4H-SiC in P63mc, Ga on Si's site next to interstitial H, 4H polytype, charge -1, spin 1/2, on the quasi-cubic site of Si, about Cs symmetry, nucleus: Si with 4 C at 1.85 to 1.90 Å, 3.9 Å from the atom with the most spin, mean of 2 alike; r2SCAN on HSE06 geometries (remark: this charge is never the stable one); net spin on the atom (in its Voronoi cell): 0.020 electrons
monoclinic hafnium(IV) oxide in P2_1/c, Rh on the Hf site, charge 0, spin 1/2, about C1 symmetry, nucleus: Hf with 7 O at 2.04 to 2.25 Å, 3.85 Å from the atom with the most spin; PBEsol on HSE06 geometries; net spin on the atom (in its Voronoi cell): 0.006 electrons
diamond cubic Si in Fd-3m, Pt on Si's site next to Sb on Si's site, charge 0, spin 1/2, about Cs symmetry, nucleus: Si with 1 Pt at 2.33 Å and 3 Si at 2.33 to 2.36 Å, 2.33 Å from the atom with the most spin; HSE06; net spin on the atom (in its Voronoi cell): 0.216 electrons; net s spin on the atom (in its PAW sphere): 0.015 electrons; net p spin on the atom (in its PAW sphere): 0.078 electrons